Within HISS, NaAl11N12 (P1) (middle pair) is found to have a calculated widest band gap in the vicinity of the Fermi level of 3.120 eV, a calculated energy gap between occupied and unoccupied states of 1.645 eV, a net spin magnetic moment per cell of 4 μB and a largest local spin magnetic moment μ_spin of 0.666 μB. Within HSE06, Sr2NiCu (R3m) is found to have a calculated band gap of 0.0 eV.